[r²SCAN+D3(BJ)] Ba2SbAsO7 (Imma, orthorhombic) (remark: doubtful: it includes the strain energy of another functional's geometry): mixing enthalpy with respect to Imma Ba2Sb2O7 and Imma Ba2As2O7 = -30.75 meV/atom